DFT results

Calculations on the Al-F pair (Al(Ga)–Fᵢ) in hexagonal GaN (charge 0, spin 1/2, about Cs symmetry, nucleus: Ga with 4 N at 1.88 to 1.95 Å, 1.88 Å from the atom with the most spin) with DFT-HSE06 (remark: this charge is never the stable one; the isotropic part lacks core polarization) yield an isotropic ⁶⁹Ga hyperfine coupling a of -106 MHz and an axial ⁶⁹Ga hyperfine coupling b (A∥ = a + 2b) of 1.54 MHz. With r2SCAN on HSE06 geometries, we obtain for Te on O's site in beta-Ga2O3 (C2/m) (charge +1, spin 1/2, on the O site with 3 Ga at a mean 1.91 Å, about Cs symmetry, nucleus: Ga with 4 O at 1.82 to 1.89 Å, 3.12 Å from the atom with the most spin, mean of 2 alike) (remark: this charge is never the stable one; the isotropic part lacks core polarization; in a test radical the isotropic part was over 25% off the all-electron value) an isotropic ⁶⁹Ga hyperfine coupling a of -30.8 MHz and an axial ⁶⁹Ga hyperfine coupling b (A∥ = a + 2b) of 0.89 MHz.